Simulation summary

crystal	case	method	remark	infrared intensity (per cell, summed over both in-plane directions) [km/mol]
hydroxylated α-cristobalite SiO₂(101) (single silanols, 4.9 OH/nm²)	band of the bend of OH bonded to Si (mixed with the Si-O stretch of OH bonded to Si; motion of the slab's own bonds; the lower in wavenumber of 2 such; one mode per cell) at the reacting site before the step In-O-H* + HfCl4 → In-O-HfCl3* + HCl (earlier: InMe3 binds at O-H and loses Me as CH4, then H2O replaces the grafted group's Me with OH, releasing CH4 (twice)), lateral cell size 1.6 nm²	DFT-PBEsol	not checked against measurements; rough, from few k-points	18